DFT results

compound & theory & shortest bond from adsorbate Mo to surface Mo [Å] & nearest-neighbour C_ads–Mo_surf distance [Å] & nearest-neighbour H_ads–Mo_surf distance [Å] & nearest-neighbour O_ads–Mo_surf distance [Å] & longest intra-adsorbate Mo-C bond length [Å] & maximum C-C bond length within the adsorbate [Å] \\
\hline
MoOCp adsorbed on Mo(111) & rev-vdW-DF2 & 2.59 & 2.23 & 2.15 & 1.90 & 2.61 & 1.51 \\